Simulation summary

r2SCAN meta-GGA gives CoTa₂ in I4/mcm (-2% biaxial strain in the (001) plane) a density of states N(E) averaged over approximately E_F ± 0.2 eV of 0.821 states/eV per atom, an elastic strain energy of 18.36 meV atom⁻¹ and an average in-plane stress (tensile positive) of -9.745 GPa.